Simulation summary

Compound  Case  Method  Remark  Result
amorphous SiO2 surface bearing 4.1 Si-CH3 groups per square nanometer  etch step (*O)3Si(CH3) + HF(g) + NH3(g) → (*O)3SiF + CH4(g) + NH3(g) (HF replacing CH3, with NH3 as the proton's relay), four-coordinate Si site, Si-O = 1.62/1.64/1.67 Å and Si-C = 1.85 Å in the initial state, 1.85 Å bond dissociates, 1.45 nm² periodic cell  r2SCAN+rVV10  one patch of a glass that a learned potential made; one site of one small amorphous model; charges from the smooth valence density  net Bader charge on the Si atom involved in the reaction at the transition state 3.17 e; net Bader charge on the C atom involved in the reaction at the transition state -0.61 e; net Bader charge on the F atom involved in the reaction at the transition state -0.87 e; net Bader charge on the N atom involved in the reaction at the transition state -1.25 e
amorphous Si3N4 with 4.3 NH2 and 4.3 NH per 100 Å² of surface  reaction WF6 → WF5* + F* at a full inhibitor layer of acetic acid (bound by AcOH + NH2* → C2H3O2* + NH3; 4.3 per nm²), A = 1.16 nm² per cell  r2SCAN+rVV10  one patch of a glass that a learned potential made; the slab has a lower form  net Bader charge of the reacting Si atom at the TS 3.20 e; net Bader charge of the reacting N atom at the TS -1.88 e; net Bader charge of the reacting W atom at the TS 3.47 e; net Bader charge of the reacting F atom at the TS -0.63 e